Calculated properties

- Ag1 Na2 Nb1 O4 (space group #121): r²SCAN+D3(BJ) atomic volume 15.6 Å³ per atom
- In1 Pt2 Y2 (space group #71): PET-OMat-S (machine-learned potential) atomic volume 22.3 Å³ per atom